zinc-blende GaAs in F4̄3m, no. 216, complex formed by antisite Ga on the As sublattice and N at the As position, charge +1, spin 1/2, about C1 symmetry, nucleus: As with 4 Ga at 2.44 to 2.46 Å, 4.06 Å from the atom with the most spin
functional: PBEsol on HSE06 geometries
remark: the isotropic part lacks core polarization; in a test radical the isotropic part was over 25% off the all-electron value
isotropic hyperfine coupling to arsenic-75: 20.2 MHz
axial component T of the As-75 hyperfine tensor (A∥ = a_iso + 2T): 12.2 MHz

hexagonal GaN, complex formed by As at the N position and Mn at the Ga position, charge +2, spin 1, about C3v symmetry, nucleus: As with 1 Mn at 2.23 Å and 3 Ga at 2.32 Å, part of the defect, 2.23 Å from the atom with the most spin
functional: HSE06
remark: the isotropic part lacks core polarization; in a test radical the isotropic part was over 25% off the all-electron value
isotropic hyperfine coupling to arsenic-75: -18.4 MHz
axial component T of the As-75 hyperfine tensor (A∥ = a_iso + 2T): -28.3 MHz